1. orthorhombic MoWFe8 (Cmmm): DFT (r2SCAN) magnetic moment per atom 1.84 μB per atom
2. hexagonal TaW2ReP4 (P-6m2): DFT (r2SCAN) volume per atom 14.7 Å³ per atom
3. orthorhombic SrMgIn4Pd2 (Immm): PET-OMat-S (machine-learned potential) volume per atom 23.8 Å³ per atom
4. tetragonal Mg6CuAg (I4/mmm): PET-OMat-S (machine-learned potential) frequency of the lowest Γ-point optical mode (negative values denote imaginary frequencies) 60.51 1/cm
5. TaRuO4 (Cmmm): hybrid DFT (HSE06) (remark: doubtful) calculated bandgap energy 0.47 eV
6. tetragonal Sr2Fe2OS2H2 (I4/mmm), fixed Sr2Fe2OS2F2 cell: TM calculated bandgap energy 0.00 eV
7. orthorhombic RhIn2 (Cmc21), [001] axis strained uniaxially by -1.5%: hybrid DFT (HSE06) (remark: without LO-TO splitting) top zone-centre optical mode 226 1/cm
8. monoclinic C4O6 (P21/c): rVV10 frequency of the lowest Γ-point optical mode (negative values denote imaginary frequencies) -166.3 1/cm
9. tetragonal Al2AgCu5 (P4/mmm): PET-OMat-S (machine-learned potential) volume per atom 13.2 Å³ per atom
10. cubic TaRhNi4 (F-43m), (001) plane strained biaxially by +0.75%: SevenNet-0 (machine-learned potential) E_strain 0.954 meV per atom, average in-plane stress (tensile positive) 1.655 GPa
11. tetragonal Ta4Au (I4/m): DFT (LDA) density of states within about 0.4 eV of the Fermi energy 0.884 states/eV per atom
12. tetragonal BaSiCl5F (I4mm): AM05 (remark: doubtful: the cell and its end members may not have kept one structure) mixing energy relative to BaSiF6 and BaSiCl6 in the Fm-3m structure -12.15 meV per atom